DFT results

SrLaI₄ in C2/c, #15 by r²SCAN+rVV10 → theoretical band-gap energy 0.00 eV
Ni₃Fe₂V(PO₄)₆ in R3, #146 by r²SCAN+U → theoretical band-gap energy 0.00 eV